First-principles data

Within GGA-PBEsol, ZnInAlS₄ in I-4 is found to have an elastic-constant Debye temperature T_D of 301.7 K.